Relaxed structures from a DFT study of the ligand transfer F* + Htfac → tfac* + HF (tfac = trifluoroacetylacetonate), which hands tfac to a top Hf atom (originally bonded to 5 F and 3 O) on fluorinated monoclinic HfO2(-111), with 18.3 F per nm²

They can include metastable forms and reference structures, such as a clean host or a free molecule. Learned potentials proposed many of the starting structures, and made any amorphous part.

A slab (C5F51H5Hf36O50), relaxed in r2SCAN+rVV10 with the first 48 atoms held:
147
Lattice="11.8704 0 0 -4.9449 11.0328 0 0 0 27.5" pbc="T T F"
F 9.338 1.95 6.002
F 3.736 5.632 6
F -1.868 9.308 6
F 6.496 1.331 6.55
F 0.893 5.012 6.549
F 7.156 8.689 6.55
F 2.478 2.904 6.79
F 8.741 6.584 6.793
F 3.136 10.257 6.793
F -0.059 2.375 6.91
F 6.208 6.051 6.912
F 0.603 9.726 6.913
F 7.902 3.656 7.112
F 2.297 7.333 7.113
F -3.308 11.009 7.113
F 10.588 0.273 7.436
F 4.982 3.952 7.436
F -0.624 7.63 7.437
O 4.238 0.622 7.831
Hf 9.644 2.478 7.787
O -1.368 4.301 7.831
Hf 4.039 6.155 7.787
O 4.898 7.978 7.832
Hf -1.566 9.832 7.786
Hf 6.326 0.195 8.047
Hf 0.721 3.875 8.045
Hf 6.986 7.552 8.046
Hf 3.796 2.488 8.232
Hf -1.809 6.166 8.234
Hf 4.457 9.844 8.233
F 8.348 0.873 8.5
F 2.743 4.551 8.499
F -2.862 8.229 8.502
Hf 0.484 0.349 8.714
Hf 6.749 4.027 8.713
Hf 1.143 7.705 8.713
F 1.806 2.053 8.871
O 5.873 2.157 8.941
F 8.072 5.729 8.873
O 0.267 5.835 8.941
F 2.467 9.407 8.875
O 6.533 9.512 8.942
O -0.677 2.062 9.205
O 5.588 5.74 9.205
O -0.017 9.419 9.206
O 8.494 3.226 9.455
O 2.889 6.904 9.455
O -2.716 10.583 9.456
O 3.807 2.911 10.176
O -1.792 6.592 10.169
O 4.472 10.263 10.174
O 6.605 0.212 10.491
O 0.997 3.88 10.49
O 7.262 7.551 10.477
O 0.209 0.253 10.816
O 6.481 3.925 10.817
O 0.869 7.607 10.817
Hf 5.483 1.985 11.11
Hf -0.096 5.65 11.089
Hf 6.172 9.323 11.09
O 4.205 0.422 11.263
Hf -0.292 2.313 11.302
O -1.399 4.098 11.263
Hf 5.968 5.985 11.291
O 4.876 7.774 11.273
Hf 0.371 9.676 11.306
O 9.623 1.68 11.537
Hf 8.538 3.472 11.498
O 4.02 5.365 11.514
Hf 2.921 7.149 11.512
Hf -2.681 10.827 11.519
O -1.569 9.04 11.553
Hf 8.35 0.109 11.712
Hf 2.753 3.807 11.737
Hf -2.863 7.486 11.711
O 1.756 1.85 11.99
O 8.029 5.522 11.989
O 2.416 9.207 11.99
O 1.637 5.583 12.343
O -3.96 9.256 12.321
O 7.24 1.902 12.36
O -1.186 6.531 12.63
O 5.104 10.207 12.647
O 4.451 2.886 12.662
O 5.985 6.176 13.347
O -0.275 2.57 13.354
O 0.432 9.994 13.36
O 2.643 0.05 13.612
O 8.883 3.682 13.607
O 3.3 7.403 13.58
O -3.247 7.293 13.848
F 0.175 0.051 13.928
O 2.343 3.62 13.866
F 0.793 7.447 13.9
O 3.056 10.954 13.865
Hf 1.474 1.76 14.08
Hf 7.74 5.428 14.078
Hf 2.145 9.102 14.101
F 6.424 3.687 14.164
F -0.132 4.901 14.294
F 6.192 8.534 14.297
F 5.485 1.335 14.447
Hf 7.631 1.903 14.592
Hf -1.183 6.96 14.565
Hf 5.142 10.615 14.591
Hf 4.375 3.311 14.669
Hf 1.885 5.611 14.742
Hf -3.661 9.25 14.767
O 9.658 1.454 14.925
O 3.95 5.216 14.93
O -1.566 8.845 14.918
Hf 4.845 6.994 15.022
Hf -1.396 3.304 15.082
Hf -0.739 10.692 15.056
F 3.957 9.12 15.321
F 3.181 1.802 15.391
F -2.382 5.496 15.356
F 0.317 2.122 15.702
F 6.62 5.874 15.689
F 1.012 9.519 15.704
F 8.37 3.341 15.903
F 2.62 7.16 15.85
F -2.859 10.707 15.932
F 0.162 6.554 15.988
F 6.52 10.156 15.986
F 7.241 0.943 16.181
F 1.781 4.462 16.244
F 5.311 3.156 16.339
F 8.102 8.084 16.255
F -0.947 4.033 16.763
F 4.492 0.136 16.858
F 5.071 7.414 16.852
F 4.252 10.502 17.443
O 9.684 2.009 18.079
H 9.321 3.605 18.317
C 8.609 1.525 18.48
H 6.214 5.225 18.469
C 3.613 11.022 18.528
O 8.634 4.288 18.576
F 2.382 10.515 18.551
C 7.487 2.261 18.908
C 7.542 3.641 18.909
H 6.569 1.758 19.168
C 6.402 4.512 19.276
H 5.504 3.934 19.472
F 4.269 10.576 19.606
H 6.662 5.099 20.16

A slab (C5F51H5Hf36O50), relaxed in r2SCAN+rVV10 with the first 48 atoms held:
147
Lattice="11.8704 0 0 -4.9449 11.0328 0 0 0 27.5" pbc="T T F"
F 9.338 1.95 6.002
F 3.736 5.632 6
F -1.868 9.308 6
F 6.496 1.331 6.55
F 0.893 5.012 6.549
F 7.156 8.689 6.55
F 2.478 2.904 6.79
F 8.741 6.584 6.793
F 3.136 10.257 6.793
F -0.059 2.375 6.91
F 6.208 6.051 6.912
F 0.603 9.726 6.913
F 7.902 3.656 7.112
F 2.297 7.333 7.113
F -3.308 11.009 7.113
F 10.588 0.273 7.436
F 4.982 3.952 7.436
F -0.624 7.63 7.437
O 4.238 0.622 7.831
Hf 9.644 2.478 7.787
O -1.368 4.301 7.831
Hf 4.039 6.155 7.787
O 4.898 7.978 7.832
Hf -1.566 9.832 7.786
Hf 6.326 0.195 8.047
Hf 0.721 3.875 8.045
Hf 6.986 7.552 8.046
Hf 3.796 2.488 8.232
Hf -1.809 6.166 8.234
Hf 4.457 9.844 8.233
F 8.348 0.873 8.5
F 2.743 4.551 8.499
F -2.862 8.229 8.502
Hf 0.484 0.349 8.714
Hf 6.749 4.027 8.713
Hf 1.143 7.705 8.713
F 1.806 2.053 8.871
O 5.873 2.157 8.941
F 8.072 5.729 8.873
O 0.267 5.835 8.941
F 2.467 9.407 8.875
O 6.533 9.512 8.942
O -0.677 2.062 9.205
O 5.588 5.74 9.205
O -0.017 9.419 9.206
O 8.494 3.226 9.455
O 2.889 6.904 9.455
O -2.716 10.583 9.456
O 3.815 2.909 10.173
O -1.79 6.598 10.164
O 4.471 10.263 10.194
O 6.62 0.211 10.516
O 0.999 3.883 10.476
O 7.255 7.569 10.493
O 0.209 0.251 10.823
O 6.48 3.918 10.818
O 0.874 7.611 10.816
Hf 5.495 1.978 11.114
Hf -0.098 5.649 11.085
Hf 6.149 9.343 11.14
O -1.405 4.102 11.242
O 4.204 0.425 11.255
Hf -0.29 2.319 11.288
Hf 5.973 5.989 11.283
O 4.871 7.773 11.297
Hf 0.38 9.681 11.301
O 9.628 1.685 11.532
Hf 8.537 3.471 11.494
O 4.021 5.362 11.501
Hf 2.921 7.139 11.506
O -1.568 9.043 11.542
Hf -2.677 10.826 11.509
Hf 2.76 3.806 11.721
Hf -2.858 7.487 11.701
Hf 8.382 0.107 11.766
O 1.766 1.856 11.967
O 8.021 5.526 11.97
O 2.435 9.194 12.001
O 1.632 5.577 12.332
O -3.953 9.267 12.349
O 7.25 1.897 12.385
O -1.181 6.517 12.626
O 4.453 2.878 12.662
O 5.094 10.208 12.729
O -0.254 2.624 13.318
O 5.967 6.149 13.341
O 0.447 10.015 13.334
O 2.612 0.052 13.608
O 8.863 3.714 13.599
O 3.262 7.334 13.599
O -3.244 7.272 13.817
O 2.359 3.64 13.858
F 0.785 7.434 13.916
O 3.042 10.946 13.939
F 0.147 0.094 13.987
Hf 1.471 1.786 14.042
Hf 7.73 5.435 14.064
Hf 2.145 9.096 14.077
F 6.418 3.688 14.178
F -0.117 4.926 14.333
F 6.213 8.494 14.295
F 5.489 1.332 14.449
Hf 7.623 1.909 14.605
Hf -1.195 6.961 14.567
Hf 4.376 3.309 14.67
Hf 1.916 5.634 14.704
Hf -3.619 9.243 14.704
O 9.666 1.517 14.787
O -1.527 8.859 14.798
Hf 5.158 10.648 14.768
Hf -1.407 3.351 15.048
O 3.962 5.21 14.968
Hf 4.859 6.988 15.016
Hf -0.739 10.704 15.042
F 3.963 9.047 15.282
F 3.168 1.797 15.376
F -2.372 5.462 15.36
F 0.333 2.188 15.656
F 6.63 5.9 15.687
F 0.978 9.502 15.658
F 8.361 3.321 15.912
F 2.6 7.146 15.893
F -2.767 10.643 15.947
F 0.089 6.604 16.037
F 6.704 10.007 15.972
F 7.236 0.975 16.24
F 1.736 4.516 16.232
F -3.575 8.015 16.185
F 5.296 3.123 16.341
F 4.543 0.145 16.843
F -1.111 3.795 16.86
F 5.074 7.439 16.856
O 4.637 10.958 16.927
H 2.58 10.592 17.403
F 0.006 0.942 17.838
O 2.227 9.803 17.867
C 5.036 10.545 18.055
F 7.279 9.984 18.633
C 6.416 11.006 18.581
H 2.353 7.286 18.686
C 3.055 9.249 18.702
C 4.353 9.692 18.91
C 2.478 8.092 19.416
F 11.218 0.443 19.835
H 1.484 8.336 19.793
H 4.889 9.298 19.761
H 3.124 7.746 20.217

A slab (C5F51H5Hf36O50), relaxed in r2SCAN+rVV10 with the first 48 atoms held:
147
Lattice="11.8704 0 0 -4.9449 11.0328 0 0 0 27.5" pbc="T T F"
F 9.338 1.95 6.002
F 3.736 5.632 6
F -1.868 9.308 6
F 6.496 1.331 6.55
F 0.893 5.012 6.549
F 7.156 8.689 6.55
F 2.478 2.904 6.79
F 8.741 6.584 6.793
F 3.136 10.257 6.793
F -0.059 2.375 6.91
F 6.208 6.051 6.912
F 0.603 9.726 6.913
F 7.902 3.656 7.112
F 2.297 7.333 7.113
F -3.308 11.009 7.113
F 10.588 0.273 7.436
F 4.982 3.952 7.436
F -0.624 7.63 7.437
O 4.238 0.622 7.831
Hf 9.644 2.478 7.787
O -1.368 4.301 7.831
Hf 4.039 6.155 7.787
O 4.898 7.978 7.832
Hf -1.566 9.832 7.786
Hf 6.326 0.195 8.047
Hf 0.721 3.875 8.045
Hf 6.986 7.552 8.046
Hf 3.796 2.488 8.232
Hf -1.809 6.166 8.234
Hf 4.457 9.844 8.233
F 8.348 0.873 8.5
F 2.743 4.551 8.499
F -2.862 8.229 8.502
Hf 0.484 0.349 8.714
Hf 6.749 4.027 8.713
Hf 1.143 7.705 8.713
F 1.806 2.053 8.871
O 5.873 2.157 8.941
F 8.072 5.729 8.873
O 0.267 5.835 8.941
F 2.467 9.407 8.875
O 6.533 9.512 8.942
O -0.677 2.062 9.205
O 5.588 5.74 9.205
O -0.017 9.419 9.206
O 8.494 3.226 9.455
O 2.889 6.904 9.455
O -2.716 10.583 9.456
O 3.81 2.91 10.173
O -1.794 6.592 10.17
O 4.471 10.269 10.172
O 6.602 0.203 10.483
O 0.998 3.877 10.478
O 7.259 7.559 10.476
O 0.212 0.253 10.816
O 6.476 3.927 10.815
O 0.869 7.605 10.815
Hf 5.506 1.973 11.091
Hf -0.102 5.649 11.088
Hf 6.162 9.327 11.088
O 4.212 0.42 11.276
Hf -0.292 2.311 11.297
O -1.394 4.096 11.26
Hf 5.97 5.988 11.295
O 4.87 7.774 11.271
Hf 0.368 9.665 11.299
O 9.633 1.685 11.538
Hf 8.531 3.471 11.515
O 4.024 5.359 11.532
Hf 2.922 7.145 11.513
O -1.58 9.04 11.534
Hf -2.68 10.827 11.513
Hf 8.343 0.13 11.719
Hf 2.737 3.807 11.718
Hf -2.868 7.488 11.711
O 1.763 1.85 11.994
O 8.019 5.534 11.979
O 2.419 9.2 11.988
O 7.248 1.905 12.338
O 1.638 5.576 12.331
O -3.968 9.261 12.331
O 4.437 2.87 12.641
O -1.178 6.539 12.636
O 5.091 10.214 12.64
O -0.257 2.563 13.352
O 5.993 6.22 13.354
O 0.393 9.897 13.354
O 2.642 0.038 13.611
O 8.939 3.762 13.599
O 3.31 7.395 13.609
O -3.242 7.304 13.847
O 3.019 10.96 13.848
F 0.164 0.055 13.935
O 2.369 3.619 13.862
F 0.83 7.394 13.938
F 6.448 3.722 13.957
Hf 1.489 1.756 14.092
Hf 7.758 5.442 14.078
Hf 2.146 9.103 14.088
F 5.487 1.206 14.302
F -0.116 4.899 14.315
F 6.157 8.563 14.311
Hf 4.451 3.28 14.578
Hf -1.165 6.956 14.574
Hf 5.1 10.631 14.577
Hf -3.69 9.262 14.748
Hf 7.51 1.87 14.779
Hf 1.912 5.57 14.771
O 9.6 1.472 14.916
Hf -1.413 3.294 15.028
O 4.007 5.145 14.979
Hf 4.853 6.971 15.033
O -1.605 8.825 14.967
Hf -0.751 10.647 15.038
F 3.253 1.825 15.378
F -2.38 5.53 15.394
F 3.907 9.173 15.378
F 0.324 2.113 15.694
F 6.612 5.805 15.694
F 0.984 9.454 15.691
F 8.337 3.357 15.909
F 2.714 7.055 15.914
F -2.895 10.739 15.91
F 5.786 2.829 16.014
F 0.167 6.545 16.016
F 6.444 10.21 16.005
F 7.349 0.677 16.223
F 8.024 8.111 16.247
F 1.748 4.424 16.261
F 4.512 0.143 16.819
F -1.058 3.903 16.783
F 5.183 7.516 16.815
F 9.921 1.361 17.768
H 7.048 6.975 18.197
H 6.434 3.495 18.523
O 7.358 2.25 18.603
O 6.279 4.499 18.593
C 8.425 2.832 18.87
C 7.442 5.021 18.906
C 9.658 1.919 18.982
C 8.564 4.224 19.05
C 7.44 6.489 19.091
H 9.521 4.662 19.281
H 8.434 6.865 19.315
F -1.109 2.558 19.376
F 9.43 0.915 19.831
H 6.76 6.746 19.908

A slab (C5F50H4Hf36O50), relaxed in r2SCAN+rVV10 with the first 48 atoms held:
145
Lattice="11.8704 0 0 -4.9449 11.0328 0 0 0 27.5" pbc="T T F"
F 9.338 1.95 6.002
F 3.736 5.632 6
F -1.868 9.308 6
F 6.496 1.331 6.55
F 0.893 5.012 6.549
F 7.156 8.689 6.55
F 2.478 2.904 6.79
F 8.741 6.584 6.793
F 3.136 10.257 6.793
F -0.059 2.375 6.91
F 6.208 6.051 6.912
F 0.603 9.726 6.913
F 7.902 3.656 7.112
F 2.297 7.333 7.113
F -3.308 11.009 7.113
F 10.588 0.273 7.436
F 4.982 3.952 7.436
F -0.624 7.63 7.437
O 4.238 0.622 7.831
Hf 9.644 2.478 7.787
O -1.368 4.301 7.831
Hf 4.039 6.155 7.787
O 4.898 7.978 7.832
Hf -1.566 9.832 7.786
Hf 6.326 0.195 8.047
Hf 0.721 3.875 8.045
Hf 6.986 7.552 8.046
Hf 3.796 2.488 8.232
Hf -1.809 6.166 8.234
Hf 4.457 9.844 8.233
F 8.348 0.873 8.5
F 2.743 4.551 8.499
F -2.862 8.229 8.502
Hf 0.484 0.349 8.714
Hf 6.749 4.027 8.713
Hf 1.143 7.705 8.713
F 1.806 2.053 8.871
O 5.873 2.157 8.941
F 8.072 5.729 8.873
O 0.267 5.835 8.941
F 2.467 9.407 8.875
O 6.533 9.512 8.942
O -0.677 2.062 9.205
O 5.588 5.74 9.205
O -0.017 9.419 9.206
O 8.494 3.226 9.455
O 2.889 6.904 9.455
O -2.716 10.583 9.456
O 3.811 2.919 10.169
O -1.79 6.591 10.189
O 4.477 10.262 10.171
O 6.604 0.207 10.478
O 0.996 3.891 10.503
O 7.279 7.562 10.516
O 0.215 0.248 10.815
O 6.477 3.931 10.817
O 0.87 7.61 10.823
Hf 5.492 1.978 11.101
Hf -0.112 5.666 11.139
Hf 6.163 9.332 11.11
O 4.195 0.424 11.231
Hf -0.291 2.319 11.275
O -1.4 4.095 11.274
Hf 5.981 6.005 11.297
O 4.864 7.783 11.266
Hf 0.373 9.681 11.295
O 9.627 1.682 11.504
Hf 8.527 3.459 11.488
O 4.038 5.372 11.537
Hf 2.926 7.152 11.515
Hf -2.674 10.831 11.498
O -1.57 9.043 11.557
Hf 8.369 0.119 11.709
Hf 2.765 3.808 11.723
Hf -2.819 7.46 11.765
O 1.745 1.851 11.985
O 8.038 5.506 11.991
O 2.424 9.213 11.977
O 7.231 1.892 12.339
O 1.66 5.592 12.353
O -3.956 9.262 12.368
O 5.123 10.236 12.65
O 4.438 2.841 12.655
O -1.185 6.495 12.715
O -0.296 2.542 13.34
O 6.047 6.325 13.336
O 0.438 10.069 13.33
O 2.605 0.053 13.601
O 8.85 3.604 13.578
O 3.254 7.412 13.637
O 2.355 3.608 13.833
O -3.231 7.275 13.916
F 0.786 7.5 13.878
O 3.049 10.993 13.854
Hf 1.465 1.773 14.069
F 6.398 3.719 14.07
Hf 7.73 5.425 14.054
Hf 2.127 9.153 14.059
F 0.163 0.03 14.171
F -0.017 4.877 14.37
F 6.14 8.689 14.421
F 5.499 1.329 14.465
Hf 7.598 1.937 14.619
Hf -3.563 9.26 14.589
Hf 4.376 3.298 14.651
O 4.101 5.216 14.746
Hf 2.03 5.623 14.69
Hf 5.06 10.642 14.664
Hf -1.079 6.958 14.769
O -1.52 8.873 14.764
O 9.631 1.522 14.936
Hf -1.406 3.326 14.976
F -2.315 5.324 15.122
Hf 4.899 7.039 15.087
Hf -0.745 10.716 15.052
F 3.182 1.772 15.384
F 3.828 9.162 15.389
F 0.342 2.274 15.694
F 6.653 5.872 15.695
F 0.979 9.485 15.68
F 8.283 3.412 15.897
F 0.558 6.523 15.949
F -2.831 10.66 15.917
F 2.94 6.953 15.996
F 7.336 0.906 16.201
F 2.083 4.39 16.179
F 7.873 8.365 16.203
F 5.408 3.119 16.27
F 5.973 10.48 16.339
O -1.698 7.027 16.77
F 4.487 0.078 16.877
O -1.113 4.044 16.87
F 5.261 7.54 16.873
C -1.774 4.261 17.948
C -2.143 6.759 17.918
F 9.669 1.939 17.978
H -2.196 8.83 18.413
C -2.235 5.445 18.461
H 8.156 7.962 18.616
C 9.901 2.983 18.782
C -2.629 7.892 18.752
H 9.152 5.378 19.425
F -0.847 2.73 19.473
F 8.892 3.079 19.649
H -2.431 7.724 19.809
